First-principles data

formula	space group	case	method	computed bandgap [eV]
CsCl₂	C2/m	on the lattice of CsBr2	r²SCAN	2.94